Calculated properties

At the r2SCAN+U level, VAl3O6 [P2/c, #13] shows a shear elastic modulus of 135 GPa and a Young's modulus (Y) of 343 GPa.
According to r2SCAN, Ag2Sr7O12 [R32, #155] has a shear elastic modulus of 49 GPa and a Young's modulus (Y) of 124 GPa.
According to r2SCAN+rVV10, HfCs2SBr4 [P4/mmm, #123] has a shear elastic modulus of 12 GPa and a Young's modulus (Y) of 30 GPa.
According to r2SCAN, Ni3Mo2Ge [P63/mmc, #194] has a shear elastic modulus of 125 GPa and a Young's modulus (Y) of 322 GPa.
According to r2SCAN+rVV10, Hf2Al2Sc5CsN10 [P-3m1, #164] has a shear elastic modulus of 117 GPa and a Young's modulus (Y) of 288 GPa.
According to r2SCAN, Hf3Ta2Si3 [P63/mcm] has a shear elastic modulus of 92 GPa and a Young's modulus (Y) of 235 GPa.
At the r2SCAN+rVV10 level, BeZn3Se4 [P-4m2, #115] shows a shear elastic modulus of 34 GPa and a Young's modulus (Y) of 89 GPa.
According to r2SCAN, Ba21OSe6S8F12 [P-31m, #162] has a shear elastic modulus of 25 GPa and a Young's modulus (Y) of 63 GPa.
According to r2SCAN, Li2WO4 [P-1] has a shear elastic modulus of 23 GPa and a Young's modulus (Y) of 60 GPa.
According to r2SCAN, GaZn2PN4 [P21, #4] has a shear elastic modulus of 107 GPa and a Young's modulus (Y) of 272 GPa.
According to r2SCAN, Zn7Cd5Se8S4 [P1, #1] has a shear elastic modulus of 23 GPa and a Young's modulus (Y) of 62 GPa.
At the PBEsol level, Ti4CuAu3 [Pmm2] shows a shear elastic modulus of 59 GPa and a Young's modulus (Y) of 157 GPa.